First-principles data

## gas-phase reaction SiCl4 → SiCl3 + Cl
PBE0-D3(BJ) results
reaction enthalpy at 298 K: 443.7 kJ/mol
reaction entropy at 298 K and 1 bar: 153 J/(mol K)

## SiH2Cl adsorbate on the NiSi(111) slab with mixed Ni–Si termination and a pre-existing adlayer of 1.7 CH2CHCH2 units per nm², supercell area of 1.16 nm²
optB88-vdW//rev-vdW-DF2 results
remark: the same calculation in rev-vdW-DF2 missed its lab check on clean surfaces
formation energy w.r.t. SiH4(g) + HCl(g) + H2(g): -1.86 eV
coverage-induced change in adsorption energy from the clean surface (positive if weaker): -0.04 eV

## a-InGaZnO4 obtained at a quenching rate of 3 K ps⁻¹, Zn atom (bonded to 4 O at 1.87 to 2.04 Å), quenched sample no. 5, free of defects
r2SCAN with semicore states results
remark: such values missed their lab check; a learned potential made the glass
⁶⁷Zn quadrupole coupling constant (C_Q): -22.3 MHz

## gas-phase negative ion formation via e⁻ + MoOFCl → MoOCl + F⁻
r2SCAN-D4//ωB97X-D3(BJ) results
remark: not checked against measurements
reaction threshold energy from thermochemistry at 0 K: 2.39 eV

## cubic magnesium oxide (MgO) (Fm-3m, #225), defect pair of interstitial hydrogen and interstitial hydrogen (H_i–H_i), defect charge of 0
r²SCAN results
avg. Bader charge (2 O sites, 4.0 Å from defect center): -1.66 e

## zinc-blende GaAs (F-43m), F on As's site, neutral, F relaxed off the site, like an interstitial beside a vacancy, 1e20 defects/cm³
r2SCAN + T-matrix and Boltzmann transport results
remark: this method missed its lab check
lattice thermal conductivity at room temperature with defect scattering from the mass difference only: 37.0 W m⁻¹ K⁻¹
κ_lat at room temperature with the defect modeled as a pure force-constant perturbation: 18.1 W m⁻¹ K⁻¹

## second transition state in the aqueous cleavage of the Si-O bond of Si(CH2SiH3)(OH)2-OSiH3 (a cluster model of a low-k film or a silane's monolayer) by HF, 3 further explicit waters, etchant at 1 mol/L, associative path; at this point: H transfer
B3LYP-D4/C-PCM results
Si–O distance to the leaving group: 1.877 Å
magnitude of the imaginary wavenumber: 557 1/cm

## aqueous conversion of [In(C6H5O7)(H2O)3] (octahedral, singlet, ligand bound by 1 alcohol O and 2 carboxyl O, protonated at carboxyl O) to [In(C6H6O7)(OH)(H2O)2] (octahedral, singlet, ligand bound by 1 alcohol OH and 2 carboxyl O, protonated at carboxyl O and coordinated alcohol O), balanced by liquid water; ligand, in any protonation state: citrate
ωB97M-V/SMD//B3LYP-D4 with no outer waters results
remark: not checked against measurements
standard-state Gibbs free energy change (25 °C): 15.8 kJ/mol

## a-InZnO (In:Zn = 1:3), In atom (neighbours O at 2.03, 2.10, 2.14, 2.19 and 2.24 Å; nearest metal Zn at 2.90 Å), quenched sample no. 3, free of defects
r²SCAN results
remark: not checked against measurements; a learned potential made the glass
initial-state chemical shift of the In 1s binding energy from its mean in the defect-free film: -0.01 eV

## the aqueous equilibrium [MoF(OH)3(H2O)2] ⇌ [MoF(OH)4(H2O)]⁻ + H⁺
ωB97M-V/SMD//B3LYP-D4 with 12 explicit outer waters results
remark: this method missed its lab check; the method's mean absolute error on like measurements is 1.6 log units
ionisation constant pKa at 25 °C: 6.1
ΔG°_rxn(25 °C): 34.8 kJ/mol

## cubic titanium nitride (TiN) (Fm-3m, #225), vacancy-mediated migration of sodium, substitutional on the Ti site, paired with V_Ti
r²SCAN results
sodium Bader net charge in the minimum-energy state: 0.81 e
magnetic moment of Na in the lowest-energy state: 0.0 μ_B
defect relaxation volume in the ground state: -1.1 Å3
closest Na-N contact in the lowest-energy structure: 2.20 Å

## the third transition state in the aqueous cleavage of the Si-N bond of SiH2(NH2)-NHSiH3 (a cluster model of hydrogen-rich nitride or polysilazane) by HF, 3 further explicit waters, etchant at 1 mol/L, associative path; at this point: Si-N breaks
B3LYP-D4/C-PCM results
Si–N distance to the leaving group: 2.468 Å
magnitude of the imaginary wavenumber: 86 1/cm